[hybrid DFT (HSE06)] In4AlP3SbAs (P1, No. 1): calculated band-gap energy = 0.85 eV
[DFT (r2SCAN)] Ta2W9Mo (P-3m1), -1.6% biaxial strain in the (11-20) plane: calculated band-gap energy = 0.00 eV